| Compound | Symmetry | Case | Functional | Mean lattice thermal conductivity at 300 K by the Boltzmann equation in r2SCAN+U, with one element's mass changed [W/(m K)] | Lattice thermal conductivity in its best direction at 300 K by the Boltzmann equation in r2SCAN+U, with one element's mass changed [W/(m K)] | Lattice thermal conductivity in its worst direction at 300 K by the Boltzmann equation in r2SCAN+U, with one element's mass changed [W/(m K)] | Ratio of the best direction's lattice thermal conductivity to the worst's at 300 K by the Boltzmann equation in r2SCAN+U, with one element's mass changed | Mean lattice thermal conductivity with one isotope of each element at 300 K by the Boltzmann equation in r2SCAN+U, with one element's mass changed [W/(m K)] | Mean width of the phonons, as a share of their frequency, at 300 K by the Boltzmann equation in r2SCAN+U, with one element's mass changed [%] |
|---|---|---|---|---|---|---|---|---|---|
| GaVO4 (gallium vanadium oxide) | Cmcm | temperature: 300, mass of: Ga, mass: 52.0 | Boltzmann equation in r2SCAN+U, with Ga's mass set to 52 | 13.59 | 16.48 | 11.72 | 1.41 | 13.65 | 1.52 |